{"compound": "MgAl2N2F2", "space_group": "F-43m, #216", "method": "SevenNet-0 (machine-learned potential)", "wavenumber of the lowest-lying optical phonon at the Brillouin zone centre (negative if imaginary) [cm-1]": -126.5}
{"compound": "VTaSe4", "space_group": "P-6m2", "system": "no spin", "method": "PBE", "computed energy gap [eV]": 0.0}
{"compound": "CsHgSe", "space_group": "Cmcm", "method": "PBEsol", "ΔEf [eV per atom]": -0.4}
{"compound": "GaBP2", "space_group": "R3m, #160", "system": "-1% [0001] uniaxial strain", "method": "rSCAN", "total energy per atom referenced to zero strain [meV per atom]": 1.476, "uniaxial stress (tension positive) [GPa]": -2.815}
{"compound": "Cd4SSeTe2", "space_group": "R3m, #160", "method": "PBEsol", "cell parameter a [Å]": 4.404, "c lattice constant [Å]": 43.18, "ρ_calc [g/cm3]": 5.605, "nearest-neighbor distance averaged over all atoms [Å]": 2.655}
{"compound": "Ga4SbN3", "space_group": "P-43m, #215", "method": "GFN1-xTB (tight binding)", "volume per atom [Å³/atom]": 16}
{"compound": "Ga2AlAs3", "space_group": "P3m1, #156", "system": "-1% [11-20] uniaxial strain", "method": "MACE-MPA-0 (machine-learned potential)", "volume per atom [Å³/atom]": 23}
{"compound": "Li2TiTa", "space_group": "Pmm2, #25", "system": "in the unit cell of Li2ScTa", "method": "RPBE", "electronic density of states near the Fermi level (within about 0.2 eV) [states/eV per atom]": 0.729, "avg. Fermi velocity vF [10⁵ m/s]": 3.453}
{"compound": "CsPbI3 (caesium lead iodide)", "space_group": "P4/mbm, #127", "system": "in the unit cell of CsSnI3", "method": "r2SCAN", "hole effective mass (harmonic mean over directions) [m0]": 0.201}
{"compound": "Hf2WRuN4", "space_group": "Pmmm, #47", "method": "PET-OMat-S (machine-learned potential)", "wavenumber of the lowest-lying optical phonon at the Brillouin zone centre (negative if imaginary) [cm-1]": -133.9}
{"compound": "SiGe2N4", "space_group": "P2_1/m, #11", "method": "r2SCAN", "volume per atom [Å³/atom]": 12}
{"compound": "Ga5Al3As2Sb6", "space_group": "Pm, #6", "method": "PBEsol", "volume per atom [Å³/atom]": 27}